First-principles data

crystal & space group & method & remark & energy relative to the composition-weighted average of Ca2CdAs2 and Ca2ZnAs2 in their Cmc21 forms [meV per atom] \\
\hline
Ca4ZnCdAs4 (calcium zinc cadmium arsenide) & Cm & r²SCAN+D3(BJ) & doubtful: it includes the strain energy of another functional's geometry & 4.660 \\